The (100) surface of Co20Al3B6 (Fm-3m) (ending in half a plane of Al over B) was studied in r2SCAN, where its magnetic moment within the atomic spheres of the uppermost Co atoms equals 1.87 Bohr magnetons.
Within r2SCAN+rVV10, the triclinic Rb₄Fe₂S₅ (001) surface (P1̄) (terminated by S over Rb) is found to have a magnetic moment within the atomic spheres of the uppermost Fe atoms of 3.46 Bohr magnetons.
the orthorhombic MoFe₂B₄ (112) surface (Immm) (terminated by B over FeB) was studied in r2SCAN, where its magnetic moment within the atomic spheres of the uppermost Fe atoms equals 2.40 Bohr magnetons.
Within r2SCAN+U, the rhombohedral La₇Mo₇O₃₀ (101̄0) surface (R3̄) (terminated by 2 O (out of 5 O) over 2 O (out of 3 O), La (out of LaO), LaO, Mo, Mo (out of MoO), O, O (out of MoO), O (out of LaO), O, O (out of 3 O), 2 O, 3 O (out of 5 O) and LaMo) is found to have a magnetic moment within the atomic spheres of the uppermost Mo atoms of 0.01 Bohr magnetons.
Within r2SCAN, the (0001) facet of trigonal diiron silicide (Fe₂Si) (P3̄m1) (terminated by a half layer of Fe over Si) is found to have a magnetic moment within the atomic spheres of the uppermost Fe atoms of 2.76 Bohr magnetons.
the orthorhombic Cr₂AlB₂ (110) surface (Cmmm) (terminated by Cr over B) was studied in r2SCAN, where its magnetic moment within the atomic spheres of the uppermost Cr atoms equals 2.43 Bohr magnetons.
Within r2SCAN+U, the (111) facet of orthorhombic chromous orthosilicate (Cr₂SiO₄) (Fddd) (terminated by Cr over O) is found to have a magnetic moment within the atomic spheres of the uppermost Cr atoms of 2.96 Bohr magnetons.
Within r2SCAN+U, the monoclinic BaMn₃(P₂O₇)₂ (101̄) surface (P2₁/c) (terminated by a half layer of O over Mn, a half layer of O, a half layer of O, P, a half layer of O and O) is found to have a magnetic moment within the atomic spheres of the uppermost Mn atoms of 3.91 Bohr magnetons.
the tetragonal EuRu₂Ge₂ (001) surface (I4/mmm) (terminated by a half layer of Eu over Ge) was studied in r2SCAN, where its magnetic moment within the atomic spheres of the uppermost Eu atoms equals 6.83 Bohr magnetons.
The (101) surface of LaCoAsN (P4/nmm) (ending in La over Co) was studied in r2SCAN, where its magnetic moment within the atomic spheres of the uppermost Co atoms equals 1.27 Bohr magnetons.
the tetragonal CeAu₄Cd₂ (101) surface (I4/mmm) (terminated by a half layer of Ce over Cd) was studied in r2SCAN, where its magnetic moment within the atomic spheres of the uppermost Ce atoms equals 1.08 Bohr magnetons.
The (110) facet of Y-124 (Y-124) (terminated by CuO over O) was studied in r2SCAN, where its magnetic moment within the atomic spheres of the uppermost Cu atoms equals 0.49 Bohr magnetons.
Within r2SCAN+U, the clinopyroxene SrCoGe₂O₆ (110) surface (terminated by O over CoO) is found to have a magnetic moment within the atomic spheres of the uppermost Co atoms of 2.50 Bohr magnetons.
the monoclinic C₄H₈CuN₄O₈ (111̄) surface (C2/c) (terminated by O (out of HO₃) over N, H, O, HO₂ (out of HO₃) and H) was studied in r2SCAN+rVV10, where its magnetic moment within the atomic spheres of the uppermost Cu atoms equals 0.69 Bohr magnetons.
Within r2SCAN, the tetragonal TiFe₂Pt (111) surface (P4/mmm) (terminated by TiFe₂Pt over TiFe₂Pt) is found to have a magnetic moment within the atomic spheres of the uppermost Ti atoms of 1.09 Bohr magnetons and a magnetic moment within the atomic spheres of the uppermost Fe atoms of 2.97 Bohr magnetons.
Within r2SCAN+U, the monoclinic BaCo₃O₆ (010) surface (C2/m) (terminated by CoO₂ over BaCoO₂) is found to have a magnetic moment within the atomic spheres of the uppermost Co atoms of 1.76 Bohr magnetons.
the monoclinic Y₂VO₅ (110) surface (C2/c) (terminated by O over VO) was studied in r2SCAN+U, where its magnetic moment within the atomic spheres of the uppermost V atoms equals 1.21 Bohr magnetons.
Within r2SCAN, the tetragonal TbCo₄B₄ (101) surface (P4₂/nmc) (terminated by a half layer of Tb₂B₂ over Co) (remark: 4f moments left out) is found to have a magnetic moment within the atomic spheres of the uppermost Co atoms of 0.44 Bohr magnetons.
Within r2SCAN, the cubic antiperovskite manganese copper nitride (110) surface (terminated by a half layer of Mn over MnCuN) is found to have a magnetic moment within the atomic spheres of the uppermost Mn atoms of 3.80 Bohr magnetons.
Within r2SCAN, the orthorhombic Fe₂CuGe₂ (100) surface (Pmma) (terminated by a half layer of FeCu over FeGe₂) is found to have a magnetic moment within the atomic spheres of the uppermost Fe atoms of 2.91 Bohr magnetons.
The (10-10) surface of Sc6FeAs2 (P-62m) (ending in Sc over As) was studied in r2SCAN, where its magnetic moment within the atomic spheres of the uppermost Fe atoms equals 2.26 Bohr magnetons.
the L12 triiron aluminide (110) surface (terminated by a half layer of Fe over FeAl) was studied in r2SCAN, where its magnetic moment within the atomic spheres of the uppermost Fe atoms equals 2.91 Bohr magnetons.
Within r2SCAN, the tetragonal Zr₂CoH₅ (211) surface (P4/ncc) (terminated by H over H and H) is found to have a magnetic moment within the atomic spheres of the uppermost Co atoms of 1.35 Bohr magnetons.
the monazite cerium orthophosphate (001) surface (terminated by O over 2 O) was studied in r2SCAN+U, where its magnetic moment within the atomic spheres of the uppermost Ce atoms equals 0.95 Bohr magnetons.
Within r2SCAN+U, the tetragonal PdCrSbO₆ (100) surface (P4₂nm) (terminated by 3 O over PdCrSb) is found to have a magnetic moment within the atomic spheres of the uppermost Cr atoms of 1.61 Bohr magnetons.
the tetragonal CaMn₂P₂ (103) surface (I4/mmm) (terminated by Mn over P) was studied in r2SCAN, where its magnetic moment within the atomic spheres of the uppermost Mn atoms equals 3.89 Bohr magnetons.
Within r2SCAN, the rhombohedral GdNi₃ (101̄1) surface (R3̄m) (terminated by a half layer of Gd over Ni) is found to have a magnetic moment within the atomic spheres of the uppermost Gd atoms of 7.08 Bohr magnetons and a magnetic moment within the atomic spheres of the uppermost Ni atoms of 0.40 Bohr magnetons.
Within r2SCAN, the (112) surface of LiGdCl4 (I41/a) (ending in Cl over 2 Cl) is found to have a magnetic moment within the atomic spheres of the uppermost Gd atoms of 6.96 Bohr magnetons.
The (110) surface of Ba2EuReO6 (Fm-3m) (ending in 2 O over Ba2EuReO2) was studied in r2SCAN, where its magnetic moment within the atomic spheres of the uppermost Eu atoms equals 6.37 Bohr magnetons and its magnetic moment within the atomic spheres of the uppermost Re atoms equals 0.32 Bohr magnetons.
Within r2SCAN, the (011̄) facet of litidionite (KNaCuSi₄O₁₀) (terminated by a half layer of O over Si, O, a half layer of O and O) is found to have a magnetic moment within the atomic spheres of the uppermost Cu atoms of 0.67 Bohr magnetons.
Within r2SCAN+U, the rhombohedral FeAlF₆ (101̄4) surface (R3̄) (terminated by F over F and FeAlF₂) is found to have a magnetic moment within the atomic spheres of the uppermost Fe atoms of 3.84 Bohr magnetons.
Within r2SCAN+U, the monoclinic NaMnF₄ (101̄) surface (P2₁/c) (terminated by F over F and NaMn) is found to have a magnetic moment within the atomic spheres of the uppermost Mn atoms of 3.21 Bohr magnetons.